Calculated properties

We ran r2SCAN meta-GGA on interstitial Be in WSi2 (I4/mmm) and found that its q$_{Bader}$(Be) is 1.39 e, its magnetic moment on the Be atom is 0 μB, its trace of the relaxation volume tensor is 9.2 Å³, its shortest beryllium-silicon distance is 2.01 Å and its shortest beryllium-tungsten distance is 2.50 Å.